Simulation summary

Task: estimate the LDA result for ordered Hf₁.₅Zr₀.₅Rh (P4mm).
Answer: average DOS within approximately ±0.4 eV of the Fermi level 0.820 states/eV per atom

Q: What does r2SCAN give for a neutral magnesium-site vacancy (next to 3 Ga, 3 In and 8 Mg) in Mg₇In₂Ga intermetallic (P3m1) (40-atom cell)?
A: The average DOS within approximately ±0.4 eV of the Fermi level is 0.330 states/eV per atom.

Task: estimate the r2SCAN+SOC result for ordered Hf₀.₆Zr₀.₄N (Cm).
Answer: average DOS within approximately ±0.4 eV of the Fermi level 0.315 states/eV per atom

Q: What does optB88-vdW give for HfSeTe (Cm)?
A: The average DOS within approximately ±0.4 eV of the Fermi level is 0.175 states/eV per atom.

Task: estimate the r2SCAN+SOC result for a tantalum dopant on an yttrium site in Y₂Pt₃Cu intermetallic (P6₃/mmc) (1 in 12).
Answer: average DOS within approximately ±0.4 eV of the Fermi level 0.473 states/eV per atom

Q: What does HSE06 give for an arsenic dopant on a germanium site in barium rhodium germanide (BaRh₃Ge₂) (Imma) (1 in 12)?
A: The average DOS within approximately ±0.4 eV of the Fermi level is 0.289 states/eV per atom.

Task: estimate the mBEEF result for Pt2Si3 (P63/mmc).
Answer: average DOS within approximately ±0.4 eV of the Fermi level 0.268 states/eV per atom

Task: estimate the GFN1-xTB (tight binding) result for niobium selenide (Nb₃Se₄) (P6₃/m).
Answer: average DOS within approximately ±0.4 eV of the Fermi level 0.993 states/eV per atom

Q: What does PBEsol give for a neutral ruthenium-on-germanium antisite defect in ruthenium zinc gallium germanide (Ru₄Zn₂GaGe) (P4/mmm) (32-atom cell)?
A: The average DOS within approximately ±0.4 eV of the Fermi level is 1.072 states/eV per atom.

Q: What does r2SCAN+SOC give for hafnium zirconium gallium silicide (Hf₃ZrGaSi) (C2)?
A: The average DOS within approximately ±0.4 eV of the Fermi level is 0.713 states/eV per atom and the mixing energy relative to Zr₄GaSi and Hf₄GaSi in the I422 structure is 3.336 meV/atom.

Task: estimate the BEEF-vdW result for MoRu₅ intermetallic (P6̄m2).
Answer: average DOS within approximately ±0.4 eV of the Fermi level 0.991 states/eV per atom

Q: What does HISS give for ordered Ca₀.₅Sr₀.₅Cd (R3m) (remark: doubtful)?
A: The average DOS within approximately ±0.4 eV of the Fermi level is 0.653 states/eV per atom.